At the HSE06 hybrid DFT level, the Mo4AlS8 (001) surface [I-4m2, no. 119] (slab thickness = 4.8 Å) shows an ionization potential of 5.4 eV.
According to r2SCAN meta-GGA, the Ca2AgN (110) surface [Cmcm, no. 63] (slab thickness = 10.4 Å) has an ionization potential of 2.5 eV.
At the HSE06+D3(BJ) level, a sheet of CuRuBr6 [C2/m, no. 12] (2 layers thick) (remark: doubtful: this k-mesh is coarse for a metal) shows an ionization potential of 7.0 eV.
According to TASK, the MgCd2Se3 (10-10) surface [P-3m1, no. 164] (slab thickness = 6.8 Å) has an ionization potential of 4.6 eV.
According to SOGGA, the (100) surface of Cs2TlCl5 [I4mm] (11.6 Å film) has an ionization potential of 7.1 eV.
At the r2SCAN meta-GGA level, the Cd2OSe (110) surface [I-42d, no. 122] (slab thickness = 5.9 Å) shows an ionization potential of 5.8 eV.
At the HSE06 hybrid DFT level, a (11-20) film of Y2CF2 (approximately 7 Å thick, indexed in the unit cell of the ordered structure) shows an ionization potential of 3.3 eV.
According to HSE06 hybrid DFT, the VOF (001) surface [P41212, no. 92] (slab thickness = 12.1 Å) has an ionization potential of 5.3 eV.